DFT-PBEsol run on ZnHfP2 [R3m], at 4 GPa finished: computed direct band gap = 1.370 eV